CsRbO [R-3m] by r2SCAN → volume 30.5 Å³ per atom
CsTlHfO₃ [Ama2] by HSE06 → volume 20.5 Å³ per atom